[rev-vdW-DF2 on r2SCAN+rVV10 geometries] isolated Sc atom on suspended pristine graphene (remark: the same calculation in r2SCAN+rVV10 missed its lab check): E_bind at the most favourable binding site, free-atom reference, positive when bound = 1.55 eV, E_TS (through-sheet penetration, free atom = 0) = 5.55 eV
[DFT (r2SCAN)] Σ33 (714)[11-2] symmetric tilt grain boundary in CsCl-type IrAl: minimum Al-Al distance = 2.61 angstrom, shortest Al-Ir contact = 2.40 angstrom, minimum Ir-Ir distance = 2.61 angstrom
[r2SCAN+rVV10] β-Si₃N₄(0001) (NH₂: 6.0 nm⁻², NH: 6.0 nm⁻²), band of the twist of CH2 bonded to two C (one mode per cell) at the reacting site after the step N-H* + Si(nPr)Cl3 → N-Si(nPr)Cl2* + HCl, 1.5 nm² supercell (remark: not checked against measurements; the product may have lower forms): surface-normal component of the infrared intensity per cell = 1.3 km/mol
[harmonic transition-state theory on RPBE//rev-vdW-DF2] Ti(NH₂)Cl(a) → Ti(NH₂)(a) + Cl(a) on TiN(100)-N/Ti: log10 of the forward rate constant in s⁻¹ at 200 °C = -4.1, log10 of the forward rate constant in s⁻¹ at 300 °C = -1.2, log10 of the forward rate constant in s⁻¹ at 400 °C = 0.9, log10 of the reverse rate coefficient in s⁻¹ per surface site at 300 °C, for unit coverages of the reacting species = 11.4
[scalar-relativistic MP2] manganese–ruthenium neutral-atom pair in isolation, ΔE = E_pair − ΣE_atom, lowest electronic state identified (remark: not checked against measurements): energy relative to the separated atoms at R = 0.3 Å = 7242.2 eV, energy relative to the separated atoms at R = 0.35 Å = 4847.1 eV, energy relative to the separated atoms at R = 0.4 Å = 3379.0 eV, energy relative to the separated atoms at R = 0.45 Å = 2417.0 eV, energy relative to the separated atoms at R = 0.5 Å = 1771.7 eV, energy relative to the separated atoms at R = 0.7 Å = 532.2 eV
[ωB97X-D3(BJ)] gaseous Ru(allyl)Br(CO)⁻, doublet, anion of: (allyl)bromo(carbonyl)ruthenium: Ru partial atomic charge (Hirshfeld) = 0.22 e, Hirshfeld fragment charge q(allyl) = -0.42 e, Br partial atomic charge (Hirshfeld) = -0.51 e, total Hirshfeld charge of the carbon monoxide ligand = -0.29 e, Hirshfeld spin density on Ru = 0.99, Hirshfeld spin population on the allyl ligand = 0.02
[ωB97M-V//ωB97X-D3(BJ)] gaseous [Cu(iPr-amd)]2, name: (N,N'-diisopropylacetamidinato)copper dimer: weight of Cu-centered 3d orbitals in the vertical-ionization hole orbital = 70 %, weight of Cu-centered 4s orbitals in the vertical-ionization hole orbital = 15 %, weight of N-centered 2p orbitals in the vertical-ionization hole orbital = 10 %, root-mean-square radius of the orbital emptied on vertical ionisation = 1.8 angstrom
[rev-vdW-DF2//r2SCAN+rVV10] Si(110):F (1 F per top Si), etch step (*Si)(*SiF)2SiF + MeOH(g) → (*Si)(*SiF)2Si(OCH3) + HF(g) (MeOH replacing F), 1.25 nm² supercell (remark: r2SCAN+rVV10 missed its lab check on barriers): activation energy from the adsorbed state = 1.04 eV, ΔE_TS vs. isolated reactants = 0.53 eV, reverse barrier from the adsorbed products = 0.41 eV, overall barrier height (greatest energy of any state above any preceding one, desorption steps included) = 1.04 eV
[DFT-PBEsol] Ge (germanium), O(Ge) defect, off-site O (O_i-vacancy-like), q = -1, total spin moment 1 μ_B (remark: from a small supercell, whose images affect the defect strongly; the host's gap nearly or wholly closes in this functional; rough, as an atom is too loosely held to be harmonic; the force constants are rough; sensitive to a small gap between the defect's levels): O–Ge bond-stretching force constant k (2 closest Ge among the neighbours of O and of its original site) = 9.7 eV/Å², O–Ge stretching force constant for the 3rd nearest Ge among the neighbors of O and of its initial site = -0.4 eV/Å², radial force constant for the 4th shortest O–Ge contact (counting Ge atoms neighbouring O or its unrelaxed site) = 0.2 eV/Å²
[harmonic transition-state theory on r2SCAN+rVV10//rev-vdW-DF2] elementary step Al(CH₃)Br* + * → AlBr* + CH₃* on Mo(110) (remark: the same calculation in rev-vdW-DF2 missed its lab check on barriers; a bond is so stretched that an adsorbate may be little more than its pieces; the barrier may be far too high, as the path may not begin at the reactant's lowest pose; no saddle, as the path falls straight to the products): log10 of the forward rate constant in s⁻¹ at 200 °C = 4.2, log10 of the forward rate constant in s⁻¹ at 300 °C = 5.5, log10 of the forward rate constant in s⁻¹ at 400 °C = 6.4
[a mean-field microkinetic model on RPBE//rev-vdW-DF2 (worse than guessing on published processes)] thermal ALD of Rh on Rh(111) using Rh(acac)(CO)₂ and CH₃OH, doses: 10 Pa for 2 s then 100 Pa for 10 s, with 5 s purges, acac: acetylacetonate (remark: this model missed its lab check; the model has no sink for the precursor's carbon, so any that stays limits growth; saturation is unsure, as dense layers rebuild the surface; no growth of Rh, with solid C favoured; that may be false, as this functional puts deposition too far uphill; not yet steady): net growth per cycle (GPC) of Rh at 100 °C = 0.00 atoms/nm²
[PBEsol + Boltzmann transport with a constant relaxation time] YZnSn [P6₃/mmc], r2SCAN lattice parameters and atomic positions (remark: the same calculation in r2SCAN missed its lab check on Hall coefficients for a constant mean free path): 295 K ordinary Hall coeff. (low field, B along a, − for electrons, + for holes) = -10.4 ×10⁻¹⁰ m³/C, ordinary Hall coefficient R_0 in the low-field limit (T = 295 K, H ∥ c, negative for electrons) = 7.47 ×10⁻¹⁰ m³/C, ordinary R_H at 295 K (low-field limit, directional average, negative if electron-like) = -4.42 ×10⁻¹⁰ m³/C
[rev-vdW-DF2] splitting of chemisorbed CH₃CH(CH₃)NCHCH into adsorbed CH₃C(CH₃)NCHCH and a hydrogen adatom on Si-terminated NiSi₂(111) (remark: this method missed its lab check): activation barrier relative to the adsorbed reactant = 1.40 eV
[HSE06 on r2SCAN geometries] amorphous In-Ga-Zn-O (In:Ga:Zn = 1:1:2), Zn atom (bonded to 5 O at 1.94 to 2.43 Å), quenched structure 3, no defects (remark: such values missed their lab check; a learned potential made the glass): ⁶⁷Zn quadrupolar coupling constant C_Q = -27.1 MHz
[rev-vdW-DF2] reaction 7/2 IrSi(s) + Ir(acac)(CO)2(g) → 3/2 Ir3Si(s) + 2 SiO2(s) + 21/4 C(s) + 7/4 CH4(g), acac: acetylacetonate (remark: this method missed its lab check, putting depositions too far uphill): ZPE-uncorrected reaction energy (electronic energies only) = -9.79 eV, Δ_rG at 200 °C, p_i = 1 bar for every gas = -9.43 eV, Δ_rG at 300 °C, p_i = 1 bar for every gas = -9.35 eV, Δ_rG at 400 °C, p_i = 1 bar for every gas = -9.25 eV
[r2SCAN+rVV10] BuSH adsorbed on bare Cu(111), associative (non-dissociative) adsorption at 1.14 nm⁻² (remark: this method missed its lab check): E_ads (negative for stable adsorption) = -1.14 eV
[PBE0-D3(BJ)//ωB97X-D3(BJ)] gas-phase dissociative ionization e⁻ + SiMeI3 → SiMeI2⁺ + I + 2 e⁻ (remark: not checked against measurements): thermochemical onset at 0 K = 10.03 eV
[ωB97X-D3(BJ)] product complex of the gas-phase protolysis Ni(CH2CHCH2)Cp + HCl → Ni(CH2CHCH2)Cl + CpH, calculated as a singlet: ΔS(298 K, 1 bar) relative to separated reactants = -133.0 J/(mol K), net charge of the first reactant fragment from Hirshfeld population analysis = 0.29 e
[DFT (r2SCAN)] MgO (magnesium oxide), As interstitial migration, path: the lowest for long-range travel, charge +3 (remark: not checked against measurements): migration energy = 1.90 eV, migration volume (positive if pressure raises the barrier) = 4.1 Å³, strain derivative of the migration barrier for biaxial strain in the (001) plane (tensile positive), minimum over orientations = -259 meV/%, strain derivative of the migration barrier for biaxial strain in the (001) plane (tensile positive), maximum over orientations = 41 meV/%, minimum strain derivative of the migration barrier over orientations, uniaxial stress along [110] (tensile strain positive) = -157 meV/%, largest (most positive) strain coefficient of the migration energy among orientations, under uniaxial tension along [110] = 19 meV/%
[hybrid DFT (HSE06)] F on O's site in amorphous In-Ga oxide (In:Ga = 1:1), at an O site originally bonded to Ga at 1.84 Å, Ga at 1.85 Å, In at 2.18 Å, Fermi level at the conduction band minimum, against ½F2 and ½O2 (remark: a learned potential made the glass; not checked against measurements; one site in one model): E_form, charge state +1 = -0.27 eV, E_form, charge state -1 = 1.55 eV
[DFT (r2SCAN)] amorphous InGaZnO4, Zn atom (with a share of the trapped electrons; neighbours O at 1.97, 2.01 and 2.14 Å; nearest metal Ga at 2.49 Å; 1.62 Å from the defect) at an O vacancy holding one H (charge -1; as H on metal; the missing O was bonded to 2 Ga and 1 Zn; nearest metals Ga at 1.6 Å, Zn at 1.6 Å, Ga at 1.9 Å, Zn at 3.6 Å and Ga at 3.8 Å) (remark: a learned potential made the glass; metals trap two of the electrons, and in HSE06 such forms are almost never as stable as charge +1; includes a lasting rearrangement of the glass): n_s(defect) − n_s(no defect) within the same atom's sphere = 0.06
[DFT (r2SCAN)] amorphous In-Ga-Zn-O (In:Ga:Zn = 3:1:1), In atom (bonded to 6 O at 2.12 to 2.36 Å), quenched structure 3, no defects (remark: such values missed their lab check, which had only other elements; a learned potential made the glass): ¹¹⁵In NMR quadrupolar coupling parameter C_Q = -211 MHz, EFG tensor asymmetry = 0.19
[hybrid DFT (HSE06)] Zn2SnO4 [P4122], Bi on Zn's site, on the 4c site with 4 O neighbours at a mean 1.99 Å (remark: not converged with the cell's size; spin-orbit coupling matters here, and is left out; a charge may not be stable; the carriers may be the host's own; the host's gap may be too narrow): (+3/+2) charge transition level above the VBM = 0.24 eV, (+3/+2) charge transition level below the CBM = 3.09 eV
[DFT (r2SCAN)] nitrogen substituting for oxygen in amorphous indium gallium zinc oxide (In:Ga:Zn = 2:1:1), O site with d(O–Ga) = 1.79 Å, d(O–Zn) = 1.93 Å, d(O–In) = 2.08 Å in the defect-free cell (remark: a learned potential made the glass; not checked against measurements, and a related check on crystals missed; one site in one model): (+1/−1) charge transition level above the VBM = 1.10 eV
[ωB97M-V//ωB97X-D3(BJ)] gas-phase ion-pair formation e⁻ + GaMe2(OEt) → GaMe2⁺ + OEt⁻ + e⁻ (remark: not checked against measurements): thermochemical onset at 0 K = 8.34 eV
[r2SCAN+SOC + Boltzmann transport with a constant mean free path] yuanjiangite (AuSn), r2SCAN lattice parameters and atomic positions (remark: the same calculation in r2SCAN missed its lab check): 295 K ordinary Hall coeff. (low field, B along a, − for electrons, + for holes) = -1.20 ×10⁻¹⁰ m³/C, ordinary Hall coefficient R_0 in the low-field limit (T = 295 K, H ∥ c, negative for electrons) = -2.25 ×10⁻¹⁰ m³/C, ordinary R_H at 295 K (low-field limit, directional average, negative if electron-like) = -1.55 ×10⁻¹⁰ m³/C
[LAK on r2SCAN geometries] SiGe:N (F-43m, N_N = 7.3×10²⁰ cm⁻³, 3.12% of Si sites), ordered alloy supercell, periodic charge-neutral doping, pristine r2SCAN lattice constants, SOC not included (remark: not checked against measurements; one dopant per cell can't show mixed charge states): number of free carriers each dopant contributes to the host bands = 0.00
[ωB97M-V//ωB97X-D3(BJ)] electron-induced loss of a singly charged iodine cation from gas-phase TeHI leaving neutral TeH and 2 free electrons (remark: not checked against measurements): thermochemical onset at 0 K = 11.78 eV
[CCSD(T)//ωB97X-D3(BJ)] electron-impact fragmentation of Ga(NH₂)₃ gas into the positive ion Ga(NH₂)₂⁺ and the negative ion NH₂⁻ (remark: not checked against measurements): thermochemical onset at 0 K = 9.81 eV
[TASK on r2SCAN+rVV10 geometries] Ag(001)/P4mm-BaTiO₃(001)/Ag(001) junction in short circuit, monodomain ferroelectric of 16 cation planes, TiO₂ facing the bottom electrode and BaO the top, fcc Ag epitaxially strained to it, atomically sharp interfaces, up-polarized after the down state reversed spontaneously (remark: not checked against measurements; carriers spilled into the film in r2SCAN+rVV10, so barriers and fields reflect a pinned band edge, not the interface): E_z in the film (+z along the out-of-plane polarization) = 0.0 MV/cm
[r2SCAN+rVV10] unsupported 6-cation-layer HfO₂ (001) slab cleaved from the antipolar Pbca phase, Miller indices referred to a 10.0 × 5.2 × 5.0 Å cell, 2 H₂O adsorbed per 52 Å² surface cell on each side (remark: not checked against measurements; sensitive to the arrangement of H; the k-mesh can miss a band edge): electron affinity (EA) from the bulk conduction band minimum, higher-vacuum-level face = 2.59 eV, EA (bulk band edge, lower-vacuum-level surface) = 2.20 eV
[DD-PBE0 on HSE06 geometries] ordered Hf₀.₅Zr₀.₅O₂ [Pc], V(Hf)–V(O) complex, polar orthorhombic phase, Hf and Zr in alternate (001) planes, charge -3, spin 1/2, on the O site with 2 Hf and 1 Zr at a mean 2.11 Å, about C1 symmetry, nucleus: Hf with 6 O at 2.02 to 2.23 Å, 3.54 Å from the atom with the most spin: atomic spin population (Voronoi partitioning) = 0.199 electrons